Computed values

RPBE ΔSCF on r2SCAN+rVV10 geometries predicts that an F atom (bonded to C; one of 5 alike) of intact adsorbed hexafluorobutadiene on (2×2) phase of fcc-site O on Ir(111) at 1/4 ML coverage (θ = 0.98 nm⁻²) (remark: not checked against measurements; at best metastable, as a reacted form is lower; a bond of the surface opens) has a core-level F 1s binding-energy shift (relative to F bonded to C in gaseous C4F6, 1.31 Å from its heavy neighbour, after adding the adsorbate-free surface's work function) of -3.08 eV. rev-vdW-DF2 predicts that the reaction 2 Ni(acac)2(g) + 8 Al(CH3)2Cl(g) → Ni2Al3(s) + 4 Al(acac)Cl2(g) + Al(CH3)3(g) + 13 CH3(g) (acac: acetylacetonate) (remark: this method missed its lab check, putting depositions too far uphill) has an electronic reaction energy of 11.80 eV, a reaction free energy with each gas at 1 bar (200 °C) of 6.25 eV, a reaction free energy with each gas at 1 bar (300 °C) of 5.32 eV and a reaction free energy with each gas at 1 bar (400 °C) of 4.39 eV.